ωB97X-D3(BJ) gives the gas-phase ligand-exchange reaction SiF2(CH3)2 + Al(CH3)3 → SiF(CH3)3 + Al(CH3)2F a d(Si–C) of the new bond in the first product of 1.86 Å, a Mayer bond index for the Si-C bond formed in the first product of 1.13, a Hirshfeld charge of Si in the first product of 0.45 e, a r(Al–F) for the bond formed in the second product of 1.67 Å, a Mayer bond order (MBO) of the newly formed Al–F bond in the second product of 1.06 and a q_Hirshfeld(Al) in product 2 of 0.65 e.
ωB97X-D3(BJ) predicts that the protonolysis reaction Si(CH3)4(g) + CH3OH(g) → Si(CH3)3(OCH3)(g) + CH4(g) has a length of the first reactant's silicon–carbon bond undergoing reaction of 1.88 Å, a Mayer bond order of the first reactant's reacting silicon–carbon bond of 1.12, a Hirshfeld stockholder charge of the first reactant's silicon atom of 0.39 e, a H–O bond length (reacting bond, second reactant) of 0.96 Å and a Mayer's bond order for the reacting hydrogen-oxygen bond in the second-listed reactant of 0.98.
B3LYP-D4/C-PCM gives the intermediate in the aqueous cleavage of the Si-C bond of Si(OH)3-CH2F (a cluster model of a low-k film, as made or after a plasma) by F⁻ (3 further explicit waters, etchant at 1 mol/L, associative path; at this point: adduct) a Si-C bond distance (bond to the leaving group) of 1.908 Å, a length of the new Si-F bond of 1.782 Å and an angle of the new bond relative to the bond to the leaving group of 85 deg.
ωB97X-D3(BJ) predicts that the pre-reaction complex of the gas-phase ligand exchange SiHCl(CH3)2 + AlH3 → SiH2ClCH3 + AlH2(CH3) (singlet state) has an interatomic distance R(Si-C) for the bond cleaved during the reaction of 1.85 Å, a Mayer bond order of the reaction's scissile Si–C bond of 1.17, an interatomic distance R(Al-H) for the bond cleaved during the reaction of 1.60 Å, a Mayer bond order of the reaction's scissile Al–H bond of 0.93, a distance between the Si and H atoms that become bonded in the reaction of 3.33 Å and a Mayer bond order (MBO) of the Si–H bond created during the reaction of 0.00.
ωB97X-D3(BJ) predicts that the first-order saddle point on the gas-phase protolysis pathway from SiI(CH3)3 + HI to SiI2(CH3)2 + CH4 (singlet pathway) has a r(Si–C) for the bond being broken of 2.15 Å, a bond order (Mayer) of the Si–C bond undergoing cleavage of 0.59, a r(H–I) for the bond being broken of 2.16 Å, a bond order (Mayer) of the H–I bond undergoing cleavage of 0.35, a bond-forming Si···I distance of 3.11 Å and a MBO(Si···I) for the bond being formed of 0.35.
ωB97X-D3(BJ) predicts that the pre-reaction complex of the gas-phase ligand exchange Al(CH3)2Cl + SiH2I2 → Al(CH3)ClI + SiH2ICH3 (singlet state) has a distance between the Si and C atoms that become bonded in the reaction of 4.26 Å and a Mayer bond order (MBO) of the Si–C bond created during the reaction of 0.00.
ωB97X-D3(BJ) gives the transition state for the gas-phase ligand-exchange reaction BH2CH3 + SiH4 → BH3 + SiH3CH3 (singlet pathway) a bond-forming Si···C distance of 2.02 Å and a MBO(Si···C) for the bond being formed of 0.68.
ωB97X-D3(BJ) gives the reactant complex of the gas-phase ligand exchange Ga(C2H5)3 + SiH3N(CH3)2 → Ga(N(CH3)2)(C2H5)2 + SiH3CH2CH3 (singlet) a distance between the Si and C atoms that become bonded in the reaction of 3.40 Å and a Mayer bond order (MBO) of the Si–C bond created during the reaction of 0.03.
ωB97X-D3(BJ) gives the product complex of the gas-phase reaction Hf(CH3)2Cp2 + Si(NH2)4 → Hf(CH3)2(NH2)Cp + Si(NH2)3(cyclo[CHCHCHCHCH]) (singlet; second reactant: a molecular model of an amino group; surface modeled: silicon nitride) a distance between the Si and C atoms that become bonded in the reaction of 1.90 Å and a Mayer bond order (MBO) of the Si–C bond created during the reaction of 0.96.
ωB97X-D3(BJ) gives the transition state of the gas-phase silylation Ni(CH2CHCH2)Cp + Si2Cl6 → Ni(SiCl3)Cp + SiCl3CH2CHCH2 (singlet path, step 2 of 2) a distance between the Si and C atoms that become bonded in the reaction of 1.97 Å and a Mayer bond order (MBO) of the Si–C bond created during the reaction of 0.76.